First-principles data

H2(ads) on the mixed Ni–Si termination of NiSi(010) (unit cell edges b < a < c) by rev-vdW-DF2 → minimum adsorbate–surface H–Ni distance 1.72 Å, H–H bond length in the adsorbate 0.82 Å
atomic H adsorbed on Al/Ni-terminated NiAl(110) precovered with 8.5 CO per nm², slab cell with a surface area of 0.94 nm² by rev-vdW-DF2 → minimum adsorbate–surface H–Ni distance 1.62 Å, minimum adsorbate–surface H–Al distance 1.93 Å